{"compound": "PbB2ZrS6", "space_group": "R-3, rhombohedral", "method": "r²SCAN", "mh* (harmonic average over directions) [m0]": 0.646, "largest normal-mode wavenumber at the simulation cell's Brillouin-zone center [1/cm]": 816.5}
{"compound": "CsAgTe", "space_group": "P-6m2", "method": "MN15-L", "mh* (harmonic average over directions) [m0]": 0.266}
{"compound": "Ga2AlSbTe3", "space_group": "Cm, monoclinic", "method": "r²SCAN", "mh* (harmonic average over directions) [m0]": 0.593}
{"compound": "Ge2MgSe2Te", "space_group": "Immm, orthorhombic", "method": "r2SCAN+rVV10", "remark": "doubtful: the gap is so narrow that the bands may be inverted", "mh* (harmonic average over directions) [m0]": 0.103}
{"compound": "Cs2Au2Zn2Te3Se", "space_group": "Cm, monoclinic", "method": "r²SCAN", "mh* (harmonic average over directions) [m0]": 0.617, "largest normal-mode wavenumber at the simulation cell's Brillouin-zone center [1/cm]": 213.1, "mixing energy relative to CsAuZnSe2 and CsAuZnTe2 in the Cmme structure [meV/atom]": 3.941}
{"compound": "Cs3PS3", "space_group": "R3m, rhombohedral", "method": "MS0", "remark": "doubtful", "mh* (harmonic average over directions) [m0]": 2.609}
{"compound": "Be2Ge2PAs3", "space_group": "C2", "method": "HSE", "mh* (harmonic average over directions) [m0]": 0.210}
{"compound": "SnPbSi2O8", "space_group": "P2/m, monoclinic", "method": "GGA-PBEsol", "mh* (harmonic average over directions) [m0]": 1.476, "Hill shear modulus [GPa]": 105.3, "polycrystalline Young's modulus (Hill) [GPa]": 272.6, "Voigt-Reuss-Hill Poisson ratio ν_VRH": 0.294, "longitudinal acoustic velocity (polycrystalline average) [km s⁻¹]": 7.276}
{"compound": "K2IBr3", "space_group": "C2/m, monoclinic", "method": "HSE", "mh* (harmonic average over directions) [m0]": 2.690, "largest normal-mode wavenumber at the simulation cell's Brillouin-zone center [1/cm]": 182.1, "mixing energy relative to KBr2 and KI2 in the C2/m structure [meV/atom]": -76.62}
{"compound": "SrBaO4", "space_group": "C2/m, monoclinic", "method": "PBEsol+D3(BJ)", "mh* (harmonic average over directions) [m0]": 2.936}
{"compound": "SnHgS2", "space_group": "P3m1, trigonal", "method": "DFT-LDA", "mh* (harmonic average over directions) [m0]": 0.661}
{"compound": "Ba2YAlO5", "space_group": "Imma, orthorhombic", "method": "GGA-PBEsol", "remark": "doubtful", "mh* (harmonic average over directions) [m0]": 0.794}
{"compound": "Sr2InO3F", "space_group": "P4/nmm, tetragonal", "method": "GGA-PBEsol", "mh* (harmonic average over directions) [m0]": 0.844}
{"compound": "WMo2S5Se", "space_group": "P3m1", "method": "r2SCAN+D3(BJ)", "mh* (harmonic average over directions) [m0]": 0.853}
{"compound": "RbLuRuH6", "space_group": "F-43m, cubic", "method": "r²SCAN", "remark": "doubtful", "mh* (harmonic average over directions) [m0]": 4.418}
{"compound": "Sc2In2AlN5", "space_group": "R3m, rhombohedral", "method": "r²SCAN", "mh* (harmonic average over directions) [m0]": 0.575}
{"compound": "SrN3Br", "space_group": "P21/m, monoclinic", "method": "r2SCAN+D3(BJ)", "remark": "doubtful", "mh* (harmonic average over directions) [m0]": 1.166}
{"compound": "LiCuSc2Te4", "space_group": "I-42m", "method": "r²SCAN", "mh* (harmonic average over directions) [m0]": 1.446}
{"compound": "ScSeF", "space_group": "Cmcm, orthorhombic", "method": "GGA-PBEsol", "mh* (harmonic average over directions) [m0]": 0.465, "Hill shear modulus [GPa]": 33.19, "polycrystalline Young's modulus (Hill) [GPa]": 85.10, "largest normal-mode wavenumber at the simulation cell's Brillouin-zone center [1/cm]": 523.1, "Voigt-Reuss-Hill Poisson ratio ν_VRH": 0.282, "longitudinal acoustic velocity (polycrystalline average) [km s⁻¹]": 4.961}
{"compound": "Na4HClBr2", "space_group": "P2/m, monoclinic", "method": "r2SCAN+D4", "mh* (harmonic average over directions) [m0]": 2.291}
{"compound": "Ca3SnTe4", "space_group": "Pm-3m, cubic", "method": "DFT-LDA", "mh* (harmonic average over directions) [m0]": 0.047, "Hill shear modulus [GPa]": 25.80, "polycrystalline Young's modulus (Hill) [GPa]": 65.00, "largest normal-mode wavenumber at the simulation cell's Brillouin-zone center [1/cm]": 177.2, "Voigt-Reuss-Hill Poisson ratio ν_VRH": 0.260, "longitudinal acoustic velocity (polycrystalline average) [km s⁻¹]": 3.945}
{"compound": "KNbSe3", "space_group": "R-3, rhombohedral", "method": "r²SCAN", "remark": "doubtful", "mh* (harmonic average over directions) [m0]": 0.566}
{"compound": "Na5AuO2Te", "space_group": "P4/mmm, tetragonal", "method": "TASK", "mh* (harmonic average over directions) [m0]": 1.059}
{"compound": "Ag7TaO6", "space_group": "R3, rhombohedral", "method": "r²SCAN", "mh* (harmonic average over directions) [m0]": 1.667}
{"compound": "NaRa2O6I", "space_group": "Fm-3m, cubic", "method": "WC", "remark": "doubtful", "mh* (harmonic average over directions) [m0]": 2.365}
{"compound": "GdOH", "space_group": "P4/nmm, tetragonal", "method": "DFT-LDA", "remark": "doubtful", "mh* (harmonic average over directions) [m0]": 1.142}
{"compound": "AgAlGeSe2S2", "space_group": "C2, monoclinic", "method": "r2SCAN+D3(BJ)", "remark": "doubtful", "mh* (harmonic average over directions) [m0]": 1.185}
{"compound": "CsRbHfCl4Br2", "space_group": "I-4m2, tetragonal", "method": "r2SCAN+rVV10", "remark": "doubtful", "mh* (harmonic average over directions) [m0]": 1.322}
{"compound": "YIn2GaN4", "space_group": "P-42m, tetragonal", "method": "TM", "mh* (harmonic average over directions) [m0]": 1.199}
{"compound": "GaAlIn3BAs6", "space_group": "Cm, monoclinic", "method": "HSE", "mh* (harmonic average over directions) [m0]": 0.137, "mixing energy relative to GaAl4BAs6 and GaIn4BAs6 in the Cm structure [meV/atom]": -13.46}
{"compound": "MgCd2SeTe2", "space_group": "Cm, monoclinic", "method": "r2SCAN-L", "mh* (harmonic average over directions) [m0]": 0.332}
{"compound": "Ba2MgB2S6", "space_group": "C2/m, monoclinic", "method": "r²SCAN", "mh* (harmonic average over directions) [m0]": 0.757}